Calculated properties

MnPd5 (space group Amm2, #38), -0.75% uniaxial deformation along [100] | DFT-PBEsol | magnetic moment per atom: 0.00 μB per atom
MnCu2B4 (space group Immm, #71) | DFT-PBEsol | magnetic moment per atom: 0.28 μB per atom
Fe3ZnGe2 (space group P6/mmm, #191) | DFT-PBEsol | magnetic moment per atom: 0.79 μB per atom
MnPd2Ni (space group P4/mmm) | PBEsol+SOC (remark: not the ground state) | magnetic moment per atom: 1.25 μB per atom